First-principles data

L12 AlZr₃
functional: r2SCAN
formation energy per atom: -0.31 eV/atom

Ga₃Ru₂Sm₃ [Cmcm, #63]
functional: r2SCAN
formation energy per atom: -0.61 eV/atom

Bi₂La₄Te [I4/mmm, #139]
functional: r²SCAN+rVV10
formation energy per atom: -1.30 eV/atom

Hf₄C₃Sb [P6₃/mmc, #194]
functional: r2SCAN
formation energy per atom: -0.97 eV/atom

oP10-chromium tetraboride
functional: r2SCAN
formation energy per atom: -0.27 eV/atom

Ta36B24F [P4/m], no spin
functional: r2SCAN
formation energy per atom: -0.70 eV/atom

scandium monotelluride [P6₃/mmc, #194]
functional: r2SCAN
formation energy per atom: -1.32 eV/atom

hexagonal ditungsten trinitride
functional: r2SCAN
formation energy per atom: -0.19 eV/atom

Sc4Bi3 [I-43d]
functional: r2SCAN
formation energy per atom: -0.75 eV/atom

Ti3NbIn2N2 [P3m1]
functional: r2SCAN
formation energy per atom: -1.09 eV/atom

Na2HgSiTe4 [C2], no spin
functional: r²SCAN+rVV10
formation energy per atom: -0.50 eV/atom

double perovskite FeMn₂SbO₆
functional: r²SCAN+U
formation energy per atom: -1.83 eV/atom

Al₇In₈Ag₁₆BSe₃₂ [I4̄, #82]
functional: HSEsol
formation energy per atom: -0.60 eV/atom

ordered In₀.₀₆₂₅Ga₀.₉₃₇₅N [Im3̄m, #229]
functional: r²SCANh
formation energy per atom: -0.16 eV/atom

In₃CuSe₅ [Fdd2, #43]
functional: r2SCAN
formation energy per atom: -0.64 eV/atom

CoFe₆Si [R3̄m, #166]
functional: r2SCAN
formation energy per atom: -0.16 eV/atom

SnZnCu₂TeSe₃ [P1, #1]
functional: HSE06+D3
formation energy per atom: -0.42 eV/atom

CrTb₂SbO₇ [Imma, #74]
functional: r²SCAN+U
formation energy per atom: -2.98 eV/atom

Ga₂CuSbTe₂ [I4̄m2, #119]
functional: r2SCAN
formation energy per atom: -0.30 eV/atom

Al₈Pt₆Mg [R3̄, #148]
functional: r2SCAN
formation energy per atom: -1.05 eV/atom

Cu6InO8 [Fm-3m]
functional: r2SCAN
formation energy per atom: -0.91 eV/atom

MnHf₂Si₂ [C2/m, #12]
functional: r2SCAN
formation energy per atom: -0.73 eV/atom

TaMnO₄ [P1̄, #2]
functional: r²SCANh
formation energy per atom: -2.69 eV/atom

HfEr₂S₅ [Pnma, #62]
functional: HSE06
formation energy per atom: -2.09 eV/atom